1. hexagonal BN, P_{i} defect: r2SCAN+rVV10 net atomic charge of P from Bader analysis, defect charge state -3 -1.03 e